{"formula": "BiTiRuO6", "sg": "P312", "case": "(0001) facet", "xc": "band alignment (HSE06, as a correction to r2SCAN+rVV10)", "barrier height min(Φ_e, Φ_h) from CdTe at the HSE06 level [eV]": -0.61, "HSE06 valence band offset (hole barrier) from CdTe at the most stable surface [eV]": -0.61, "HSE06 conduction band offset relative to CdTe for the most stable surface [eV]": 0.39}
{"formula": "K2Ba3Hf2O5ClF5", "sg": "P4mm", "case": "(100) facet", "xc": "band alignment (HSE06, as a correction to r2SCAN+rVV10)", "remark": "from the mean of two faces 0.6 eV apart; a learned potential puts a cut that couldn't be used 0.48 J/m² lower", "barrier height min(Φ_e, Φ_h) from CdTe at the HSE06 level [eV]": -0.31, "HSE06 valence band offset (hole barrier) from CdTe at the most stable surface [eV]": -0.31, "HSE06 conduction band offset relative to CdTe for the most stable surface [eV]": 3.50}